{"formula": "indium phosphide (InP)", "case": "biaxially strained by +1.5% in the (001) plane", "xc": "RPBE", "E_strained − E_unstrained [meV per atom]": 3.006, "average of the two in-plane principal stresses (tension taken as positive) [GPa]": 1.169}
{"formula": "Co3PdB2", "sg": "Fmm2", "case": "-1.5% uniaxial strain along [001]", "xc": "PET-OMat-S (machine-learned potential)", "E_strained − E_unstrained [meV per atom]": 1.899, "tension-positive uniaxial stress [GPa]": -4.228}
{"formula": "FeNi2O4", "sg": "Fd-3m", "case": "+0.5% biaxial strain in the (001) plane", "xc": "MACE-MPA-0 (machine-learned potential)", "E_strained − E_unstrained [meV per atom]": 0.348, "average of the two in-plane principal stresses (tension taken as positive) [GPa]": 1.027}
{"formula": "K2CdSiSe4", "sg": "I-4", "case": "+0.5% uniaxial strain along [110]", "xc": "DFT-PBE", "E_strained − E_unstrained [meV per atom]": -0.009, "tension-positive uniaxial stress [GPa]": -0.002}
{"formula": "Y3Sc4N7", "sg": "C2/m", "case": "-2.4% biaxial strain in the (001) plane", "xc": "DFT-PBE", "remark": "doubtful", "E_strained − E_unstrained [meV per atom]": 19.77}
{"formula": "YRbOTe", "sg": "Pmm2", "case": "-2.25% equibiaxial strain in (001), other strain components zero", "xc": "DFT-PBE", "E_strained − E_unstrained [meV per atom]": 8.347, "average of the two in-plane principal stresses (tension taken as positive) [GPa]": -1.829}
{"formula": "B2NP", "sg": "Cm", "case": "uniaxial strain ∥ [001]: +1.2%", "xc": "PBE+D3(BJ)", "E_strained − E_unstrained [meV per atom]": 1.700, "tension-positive uniaxial stress [GPa]": 4.804}
{"formula": "SnSiGe2", "sg": "P3m1", "case": "uniaxial strain ∥ [11-20]: -3%", "xc": "GFN1-xTB (tight binding)", "E_strained − E_unstrained [meV per atom]": 5.071, "tension-positive uniaxial stress [GPa]": -2.115}
{"formula": "GaIn3Se3S", "sg": "P3m1", "case": "biaxially strained by +1.5% in the (0001) plane", "xc": "PBE+D3(BJ)", "E_strained − E_unstrained [meV per atom]": 3.106, "average of the two in-plane principal stresses (tension taken as positive) [GPa]": 1.206}
{"formula": "thallium tantalum niobium oxide (Tl2TaNbO6)", "sg": "P4/mmm", "case": "uniaxial strain ∥ [110]: +3%", "xc": "DFT-PBEsol", "E_strained − E_unstrained [meV per atom]": 8.614, "tension-positive uniaxial stress [GPa]": 7.198}
{"formula": "Mo12Pt2AgAl", "sg": "P2/m", "case": "-1% biaxial strain in the (010) plane", "xc": "MACE-MPA-0 (machine-learned potential)", "E_strained − E_unstrained [meV per atom]": 4.626, "average of the two in-plane principal stresses (tension taken as positive) [GPa]": -4.820}
{"formula": "Sn2GeSe3", "sg": "P-3m1", "case": "+3% equibiaxial strain in (10-10), other strain components zero", "xc": "DFT-PBE", "E_strained − E_unstrained [meV per atom]": 17.04, "average of the two in-plane principal stresses (tension taken as positive) [GPa]": 3.219}
{"formula": "scandium gallium nitride (ScGaN2)", "sg": "P4/mmm", "case": "biaxially strained by +0.5% in the (100) plane", "xc": "DFT-PBE", "E_strained − E_unstrained [meV per atom]": 0.677, "average of the two in-plane principal stresses (tension taken as positive) [GPa]": 2.153}
{"formula": "Fe-Pt-Ni compound FePtNi6", "sg": "P4/mmm", "case": "shear strain of +2.25% between the [100] and [001] directions", "xc": "PET-OMat-S (machine-learned potential)", "E_strained − E_unstrained [meV per atom]": 2.200, "shear stress [GPa]": 2.715}
{"formula": "GeSi9", "sg": "R3m", "case": "biaxially strained by -1.5% in the (0001) plane", "xc": "DFT-PBE", "E_strained − E_unstrained [meV per atom]": 6.135, "average of the two in-plane principal stresses (tension taken as positive) [GPa]": -3.237}
{"formula": "SiO2", "sg": "P6222", "case": "+0.8% biaxial strain in the (11-20) plane", "xc": "non-SCC DFTB (tight binding)", "E_strained − E_unstrained [meV per atom]": 1.128, "average of the two in-plane principal stresses (tension taken as positive) [GPa]": 1.740}
{"formula": "O3-NaRhO2", "sg": "R-3m", "case": "-1.5% biaxial strain in the (0001) plane", "xc": "DFT-PBEsol", "E_strained − E_unstrained [meV per atom]": 4.891, "average of the two in-plane principal stresses (tension taken as positive) [GPa]": -4.688}
{"formula": "WMoO6", "sg": "Fm-3m", "case": "-2.4% biaxial strain in the (001) plane", "xc": "DFT-PBE", "E_strained − E_unstrained [meV per atom]": 31.53, "average of the two in-plane principal stresses (tension taken as positive) [GPa]": -16.69}
{"formula": "GaAl7", "sg": "Cmmm", "case": "-3% uniaxial strain along [010], other dimensions held", "xc": "DFT-PBEsol", "remark": "doubtful: the k-mesh, or the interpolation on it, may be too coarse", "E_strained − E_unstrained [meV per atom]": 6.547, "tension-positive uniaxial stress [GPa]": -4.737}
{"formula": "CdI2-type HfS2", "case": "biaxially strained by +3% in the (0001) plane", "xc": "DFT (LDA)", "E_strained − E_unstrained [meV per atom]": 19.45, "average of the two in-plane principal stresses (tension taken as positive) [GPa]": 4.788}
{"formula": "Mo2SeTe3", "case": "two-dimensional (2D) nanosheet, uniaxial strain of -0.5% in the sheet plane, transverse to the shortest primitive vector", "xc": "Stillinger-Weber (force field)", "E_strained − E_unstrained [meV per atom]": 0.235, "uniaxial stress as force per unit width (positive for tension) [N/m]": -0.424}
{"formula": "Sn4Ge2SeTe5", "sg": "P3m1", "case": "biaxially strained by -1.5% in the (0001) plane", "xc": "SevenNet-0 (machine-learned potential)", "E_strained − E_unstrained [meV per atom]": 2.159, "average of the two in-plane principal stresses (tension taken as positive) [GPa]": -0.767}
{"formula": "tantalum niobium phosphide (TaNbP2)", "sg": "Pc", "case": "biaxially strained by +1.5% in the (001) plane", "xc": "DFT-PBEsol", "E_strained − E_unstrained [meV per atom]": 8.064, "average of the two in-plane principal stresses (tension taken as positive) [GPa]": 5.768}
{"formula": "hafnium zirconium sulfide (Hf4ZrS10)", "case": "two-dimensional (2D) nanosheet, uniaxial strain of +2% in the sheet plane, transverse to the shortest primitive vector", "xc": "PET-MAD-S 1.6 (machine-learned potential)", "E_strained − E_unstrained [meV per atom]": 3.428, "uniaxial stress as force per unit width (positive for tension) [N/m]": 1.404}
{"formula": "Sn5STe4", "sg": "I4/mmm", "case": "-0.75% uniaxial strain along [001]", "xc": "PET-OMAD-S (machine-learned potential)", "E_strained − E_unstrained [meV per atom]": 0.671, "tension-positive uniaxial stress [GPa]": -0.977}
{"formula": "Ge3Si3N8", "sg": "P-6", "case": "+3% equibiaxial strain in (0001), other strain components zero", "xc": "PET-MAD-S 1.6+D3(BJ) (machine-learned potential)", "E_strained − E_unstrained [meV per atom]": 31.10, "average of the two in-plane principal stresses (tension taken as positive) [GPa]": 14.10}
{"formula": "cadmium zinc telluride (CdZnTe2)", "sg": "P3m1", "case": "+1.5% strain along the [11-20] axis, no transverse cell relaxation", "xc": "DFT-PBE", "E_strained − E_unstrained [meV per atom]": 1.035, "tension-positive uniaxial stress [GPa]": 0.842}
{"formula": "ZnMn6GeC2", "sg": "P4/mmm", "case": "uniaxial strain ∥ [001]: +1.5%", "xc": "SevenNet-l3i5 (machine-learned potential)", "E_strained − E_unstrained [meV per atom]": 1.656, "tension-positive uniaxial stress [GPa]": 2.879}
{"formula": "Co3Ni2Si10", "sg": "R-3m", "case": "-1.6% biaxial strain in the (11-20) plane", "xc": "MACE-MPA-0 (machine-learned potential)", "E_strained − E_unstrained [meV per atom]": 6.845, "average of the two in-plane principal stresses (tension taken as positive) [GPa]": -5.384}
{"formula": "CaF2", "sg": "Fm-3m", "case": "-1% biaxial strain in the (001) plane", "xc": "PBE+D3(BJ)", "E_strained − E_unstrained [meV per atom]": 1.643, "average of the two in-plane principal stresses (tension taken as positive) [GPa]": -1.872}
{"formula": "tantalum niobium carbide (TaNb4C5)", "sg": "R-3m", "case": "+4.5% equibiaxial strain in (0001), other strain components zero", "xc": "PET-OMAD-S (machine-learned potential)", "E_strained − E_unstrained [meV per atom]": 79.78, "average of the two in-plane principal stresses (tension taken as positive) [GPa]": 23.96}
{"formula": "MgBrI", "sg": "P3m1", "case": "uniaxial strain ∥ [11-20]: -1.6%", "xc": "PBE+D3(BJ)", "E_strained − E_unstrained [meV per atom]": 1.281, "tension-positive uniaxial stress [GPa]": -0.837}